Calculated properties

trigonal Zn₅MgS₅Se [#156], neutral selenium on the sulfur site (Se_S) (site 5 of 5), supercell size: 48 atoms | DFT (LDA) | computed largest gap near E_F 1.339 eV | computed highest occupied to lowest unoccupied eigenvalue gap 1.339 eV
CaTi2O4-type magnesium aluminate, cobalt substitutional on magnesium (Co_Mg), 1-in-6 replacement | hybrid DFT (HSE06) | computed largest gap near E_F 5.074 eV | computed highest occupied to lowest unoccupied eigenvalue gap 5.074 eV | net spin magnetisation per cell 3 Bohr magnetons | largest local spin magnetic moment μ_spin 2.686 Bohr magnetons